DFT results

Crystal & Space group & Case & experimental value & Theory & Remark & Magnetic moment per atom [μB/atom] \\
\hline
cubic MgNiCr$_4$O$_8$ & F-43m & - & - & PBE & doubtful & 0.71 \\
orthorhombic barium iron niobate (Ba$_2$FeNbO$_6$) & Amm2 & ferromagnetic & - & PBE & - & 0.43 \\
rhombohedral bismuth ferrite (BiFeO$_3$) & R3m & - & BiFeO3 (perovskite): saturation moment per atom 0.01 μB (in a saturating field, 5 K, weak ferromagnetism of canted antiferromagnet, epitaxial film, SQUID magnetometry) & revPBE & - & 0.68 \\
Heusler MnNi$_2$Al & - & +3% uniaxial strain parallel to [001] & - & PBEsol & - & 1.02 \\
hexagonal manganese telluride & - & +0.8% biaxial strain parallel to (0001) & - & HSE06 & - & 0.00 \\
orthorhombic Ba$_2$CuCrF$_8$ & Fmmm & +1.5% biaxial strain parallel to (100), zero out-of-plane strain & - & PBE & - & 0.38 \\
tetragonal Ba$_2$Zr$_2$Co$_3$O$_8$ & I4/mmm & - & - & PBE & - & 0.25 \\
VSe2 & - & sheet & - & r2SCAN & doubtful & 0.36 \\
AuCu3-type NdPt$_3$ & - & - & - & r2SCAN & - & 0.72 \\
tetragonal CoAu$_3$AgCd$_3$ & P4mm & -2.4% uniaxial deformation along [001], cell otherwise fixed & - & PBEsol & - & 0.17 \\
monoclinic AgPd$_2$FeO$_4$ & C2/m & -3% biaxial strain parallel to (001) & - & PBE & - & 0.25 \\
perovskite gadolinium scandate & - & - & - & SCAN & - & 1.40 \\
monoclinic Sr$_2$Ca$_2$Fe$_9$O$_{17}$ & C2 & - & - & r2SCAN & - & 0.47 \\
FePtPdNi & Pmmm & -1.2% biaxial strain in the (001) plane & - & LDA (VWN) & - & 1.14 \\
orthorhombic Ni$_3$Cu & Cmmm & - & - & PBEsol & - & 0.34 \\
tetragonal Mn$_6$Rh$_2$Zn$_5$ & I-42m & - & - & PBE & - & 0.00 \\
orthorhombic HfVTi$_2$O$_8$ & Cmm2 & - & - & MS2 & - & 0.08 \\
rhombohedral Cr$_5$Co$_{10}$In$_4$Bi & R-3m & - & - & PBE & - & 0.88 \\
tetragonal HfCoNiSi$_2$ & I-4m2 & +1.5% biaxial strain parallel to (100), zero out-of-plane strain & - & PBE & - & 0.17 \\
tetragonal Fe$_2$RhCo & P4/mmm & applied [100]–[001] shear of +2.25% & - & PW91 & - & 2.11 \\
cubic MnNi$_2$Si & Fm-3m & - & - & SCAN & - & 1.05 \\
hexagonal Cr$_2$MoN$_3$ & P-62m & P-62m ordering, 42% unlike pairs & - & r2SCAN & doubtful & 0.43 \\
Sr2Fe2Al & C2 & - & - & PBE & - & 0.00 \\
orthorhombic Co$_3$PtPdNi & Pmm2 & - & - & revPBE & - & 1.16 \\